DFT results

Calculations on the reaction RuOF4(g) + 3 HCOOH(g) → Ru(s) + 3 CO2(g) + H2O(g) + 4 HF(g) with rev-vdW-DF2 (remark: this method missed its lab check, putting depositions too far uphill) yield an E_elec(products) − E_elec(reactants) of -4.68 eV, a ΔrG at 200 °C, pi = 1 bar for every gas of -7.24 eV, a ΔrG at 300 °C, pi = 1 bar for every gas of -7.74 eV and a ΔrG at 400 °C, pi = 1 bar for every gas of -8.24 eV. Calculations on the reaction AlH3(N(CH3)3)(g) + MoO2I2(g) → Mo(s) + 1/2 AlI3(g) + 1/2 AlI(g) + HCN(g) + 2 CO(g) + 11/2 H2(g) with r2SCAN+rVV10//rev-vdW-DF2 (remark: this method missed its lab check, putting depositions too far uphill) yield an E_elec(products) − E_elec(reactants) of 6.22 eV, a ΔrG at 200 °C, pi = 1 bar for every gas of 0.37 eV, a ΔrG at 300 °C, pi = 1 bar for every gas of -0.64 eV and a ΔrG at 400 °C, pi = 1 bar for every gas of -1.65 eV.